Calculated properties

With HISS, we obtain for a (010)-oriented surface of Pd$_4$Cu$_5$ (Immm) (thickness t = 8.0 Å) a calculated bandgap of 0.0 eV.
With DFT-HSE06, we obtain for SrHfO$_3$ (Ima2) a calculated bandgap of 4.7 eV. As measured, SrHfO3 (cubic perovskite, Pm-3m) has a band gap of 6.1 eV.
With DFT-PBEsol, we obtain for a (11-20)-oriented surface of Mg$_2$Pd$_3$Sn$_2$ (R3m) (thickness t = 6.7 Å) a calculated bandgap of 0.0 eV.
Calculations on YRu$_2$CP (Cmcm) with DFT-r2SCAN yield a calculated bandgap of 0.0 eV.
With DFT-HSE06, we obtain for the (010) surface of MgHg2Te3 (Imm2) (6.9 Å film) a calculated bandgap of 2.0 eV.
With DFT-HSE06, we obtain for ordered Sr$_2$Mg$_{0.5}$Zn$_{0.5}$Sb$_2$ (Cm) a calculated bandgap of 1.2 eV.
With DFT-r2SCAN, we obtain for a (110)-oriented surface of Sc$_4$RuAg$_3$ (P4/mmm) (thickness t = 6.9 Å) a calculated bandgap of 0.0 eV.
With optB88-vdW, we obtain for a two-dimensional crystal of ZrPt$_2$S$_2$Se$_4$ (Cm) (2 monolayers) a calculated bandgap of 0.8 eV.
With HSEsol, we obtain for Au$_4$Ag$_4$GaSn (C2) a calculated bandgap of 0.0 eV.
With PBEsol+DMFT, we obtain for Mn$_4$VFeAl$_2$ (P4/mmm) a calculated bandgap of 0.0 eV.
With optPBE-vdW, we obtain for BaHBr$_2$ (P2/m) a calculated bandgap of 4.6 eV.
With HSE06+D3(BJ), we obtain for ordered Hf$_{0.5}$Ti$_{0.5}$Se$_{1.75}$Te$_{0.25}$ (Pm) a calculated bandgap of 0.0 eV.
With DFT-r2SCAN, we obtain for a (101)-oriented surface of LuPb$_2$ (I4/mmm) (thickness t = 14.5 Å) a calculated bandgap of 0.0 eV.
Calculations on Yb2OS2 (P21/c) with DFT-r2SCAN (remark: 4f levels left out) yield a calculated bandgap of 3.1 eV.
With PBEsol+DMFT, we obtain for ordered TiBr$_{2.5}$I$_{0.5}$ (Amm2) a calculated bandgap of 0.0 eV.
Calculations on a (010)-oriented surface of IrPtGe$_2$ (P2$_1$/m) (thickness t = 3.7 Å) with DFT-PBEsol yield a calculated bandgap of 0.0 eV.